Computed values

According to DFT-r2SCAN, BaSr2Pt7B2 in R-3m (remark: metallic, and in good metals electrons carry most of the heat) has a ratio of bulk to shear moduli (K/G) of 2.29, a longitudinal sound velocity of 4.00 km/s, a shear sound velocity of 2.10 km/s, a Debye-averaged speed of sound of 2.35 km/s, a T_Debye of 268 K and a minimum lattice thermal conductivity κ_min of 0.67 W/m·K.
At the DFT-r2SCAN level, monoclinic Ga4InNi in P21/m shows a heat of formation of -0.1 eV per atom.
At the DFT-r2SCAN level, orthorhombic AlGa4In2 in Cmmm shows a reflectivity for light of wavelength 450 nm of 92 %, a reflectivity for light of wavelength 550 nm of 92 %, a reflectivity for light of wavelength 633 nm of 93 % and a reflectivity for light of wavelength 650 nm of 93 %.
According to DFT-r2SCAN, RbHgF5 in C2/m has an E_above_hull of 1 meV atom⁻¹, a cohesive energy per atom of 2.47 eV per atom, a D_calc of 4.98 g/cm³ and an energy of formation including the spin-orbit interaction of -1.696 eV per atom.
At the DFT-r2SCAN level, La2YAg2 in P21/m shows a free-carrier plasma energy without interband screening of 2.64 eV, a lowest bare plasma energy over all polarisations of 2.39 eV, a lowest bulk plasmon energy of 10.77 eV, a −Re(ε)/Im(ε) at a wavelength of 633 nm of 0.51, a solar absorptance of an opaque sample of 36 % and a visible light transmittance of a 10 nm film of 29 %.
According to r²SCAN+rVV10, monoclinic GaCsTe2 in C2/c has a mean Bader basin volume V_Bader of Cs of 40.3 Å³, a mean Bader basin volume V_Bader of Ga of 17.7 Å³ and a mean Bader basin volume V_Bader of Te of 48.7 Å³.
At the r²SCAN+U+rVV10 level, rhombohedral MnTlNa2Cl6 in R3 shows an in-plane (ab) electron effective mass of 1.5 m0.
At the DFT-r2SCAN level, tetragonal Pd4TaTi in P4/mmm shows a ratio of absorption cross-section to particle volume for a small sphere suspended in water at wavelengths of 400 to 700 nm of 7.0 μm²/μm³ and a ratio of absorption cross-section to particle volume for a small sphere suspended in water at wavelengths of 700 to 1350 nm of 5.5 μm²/μm³.
According to DFT-r2SCAN, monoclinic barium thiocyanate in C2/c has a mean Bader basin volume V_Bader of Ba of 26.4 Å³, a mean Bader basin volume V_Bader of C of 11.1 Å³, a mean Bader basin volume V_Bader of N of 20.5 Å³ and a mean Bader basin volume V_Bader of S of 31.7 Å³.
At the DFT-r2SCAN level, triclinic AgCaF5 in P-1 shows a conduction-band density-of-states effective mass of 8.3 m0, an electron effective density of states (Nc) at room temperature of 6.1e+20 per cm³, an energy separation to the next conduction band of the same spin of 0.10 eV, an effective mass of holes of 22 m0, a density of states effective mass of holes of 15 m0 and a hole effective density of states (Nv) at room temperature of 1.5e+21 per cm³.
According to DFT-r2SCAN, monoclinic Ga2Co4Ca3 in C2/m has a free-carrier plasma frequency of 3.26 eV, a Fermi velocity vF (rms) of 4.66 ×10⁵ m/s, a product of resistivity and mean free path of 25.5 ×10⁻¹⁶ Ω m², a minimum plasma energy ħω_p of 1.62 eV, a max. plasma freq. of 4.78 eV and a figure of merit ρλ along the optimal transport axis of 12.8 ×10⁻¹⁶ Ω m².
At the DFT-r2SCAN level, Sc2Ni6Si in P-3m1 shows a ratio of absorption cross-section to particle volume for a small sphere suspended in water at wavelengths of 400 to 700 nm of 16 μm²/μm³ and a ratio of absorption cross-section to particle volume for a small sphere suspended in water at wavelengths of 700 to 1350 nm of 4.2 μm²/μm³.
At the DFT-r2SCAN level, monoclinic Al2Zn3Sr2 in C2/m shows a DOS(EF) of 0.40 per eV per atom.
According to DFT-r2SCAN, Bi3Cu2Sb3O14 in R-3m has a D_calc of 7.99 g/cm³.
At the DFT-r2SCAN level, SrThN2 in R-3m shows an energy separation between the two highest valence bands of 0.02 eV.
According to r²SCAN+U, triclinic MgMo2O10P2 in P-1 has a Mg-site Vzz of 0.56 ×10²¹ V/m², an asymmetry parameter of the electric field gradient at Mg of 0.25, a Mg quadrupolar coupling constant CQ (absolute value) of 2.70 MHz, a max. NQR freq. (Mg) of 0.798 MHz, a P-site Vzz of 1.36 ×10²¹ V/m² and an asymmetry parameter of the electric field gradient at P of 0.73.
According to r²SCAN+rVV10, CsNaThCl6 in P-31c has a mean Bader basin volume V_Bader of Cs of 39.6 Å³, a mean Bader basin volume V_Bader of Na of 9.1 Å³, a mean Bader basin volume V_Bader of Th of 20.2 Å³ and a mean Bader basin volume V_Bader of Cl of 37.0 Å³.
According to DFT-r2SCAN, the 193Ir Mössbauer spectrum of LaMg8Ir4 in I4/mmm has an iridium isomer shift referenced to metallic iridium of 0.39 mm/s.
At the DFT-r2SCAN level, orthorhombic Cu4Zr2HfSi4 in Immm shows an Im ε_inter at ħω = 3 eV of 18 and an Im ε_inter at ħω = 5 eV of 11.
At the DFT-r2SCAN level, hexagonal AgCm3SnS7 in P63 shows an E_above_hull of 6 meV atom⁻¹, a cohesive energy per atom of 4.73 eV per atom, a D_calc of 7.32 g/cm³, a total moment μ_tot of 7 μB per formula unit and an energy of formation including the spin-orbit interaction of -1.533 eV per atom.
According to DFT-r2SCAN, Au5Sn in Cmmm has an Im ε_inter at ħω = 0.5 eV of 87, an Im ε_inter at ħω = 0.75 eV of 47, an Im ε_inter at ħω = 1 eV of 50, an Im ε_inter at ħω = 1.25 eV of 29, an Im ε_inter at ħω = 1.5 eV of 20 and an Im ε_inter at ħω = 2 eV of 13.
At the r²SCAN+rVV10 level, tetragonal cadmium sulfide in P42/mnm shows a hole effective mass in the ab plane of 1.5 m0 and a hole effective mass along the c axis of 1.3 m0. Experimentally, CdS (wurtzite, P63mc) has a hole mass of 0.7 m_e (in the basal plane, heavy hole) and a hole mass of 0.81 m_e (along c, B valence band).
At the DFT-r2SCAN level, tetragonal InIrNi2B in P4/mmm shows a width of the photon-energy range with hyperbolic dispersion of 0.00 eV and a mean ε2 over 800–2500 nm (interband only, no Drude term) of 25.
At the r²SCAN shifted to the HSE06 gap level, Nd2Tc2O7 in Fd-3m (remark: 4f levels left out) shows a long-wavelength refractive index of 2.30, an ion-clamped dielectric constant of 5.30, a real refractive index (589 nm) of 2.41, an Abbe's number of 13, an absorption threshold for vertical transitions at α = 1 μm⁻¹ of 3.05 eV and a computed absorption onset energy minus bandgap of 0.22 eV.
According to DFT-r2SCAN, rhombohedral FeRb2Te3O12 in R-3m has a shortest Te–O bond length of 1.88 Å, a shortest Fe–O bond length of 1.91 Å and a shortest Rb–O bond length of 3.04 Å.
According to DFT-r2SCAN, orthorhombic Pt4Mg4Y3 in Immm has a free-carrier plasma energy without interband screening of 3.65 eV, a lowest bare plasma energy over all polarisations of 3.42 eV, a lowest bulk plasmon energy of 10.89 eV, a −Re(ε)/Im(ε) at a wavelength of 633 nm of 0.63, a solar absorptance of an opaque sample of 35 % and a visible light transmittance of a 10 nm film of 30 %.
At the r²SCAN+rVV10 shifted to the HSE06 gap level, rhombohedral KHI in R3m shows a long-wavelength refractive index of 1.73, an ion-clamped dielectric constant of 3.00, a real refractive index (589 nm) of 1.77, a birefringence in the long-wavelength limit of 0.014, a birefringence at a wavelength of 589 nm of 0.013 and an Abbe's number of 28.
According to r²SCAN + spin-orbit coupling, tetragonal RuNiLaP2 in I-4m2 has a Ru orbital moment for magnetization along the a axis of -0.004 μ_B and a P orbital moment for magnetization along the a axis of 0.000 μ_B.
According to DFT-r2SCAN, AgRhS2 in P21/m has an elastic constant C44 of 8.5 GPa, an elastic constant C55 of 8.7 GPa, an elastic constant C66 of 42.2 GPa, an elastic constant C15 of 0.5 GPa, an elastic constant C25 of -0.8 GPa and an elastic constant C35 of -0.1 GPa.
At the DFT-r2SCAN level, tetragonal AuBF5 in P4/n shows a magnetic moment per atom of 0.0 μ_B/atom.
According to GW (G0W0@r²SCAN), tetragonal InCuSr2O3S in P4/nmm has a Z factor at the valence band edge of 0.73 and a spectral weight of the quasiparticle peak at the CBM of 0.82.
According to DFT-r2SCAN, cubic NbMn2Si in Fm-3m has a volume of 14 Å³ per atom.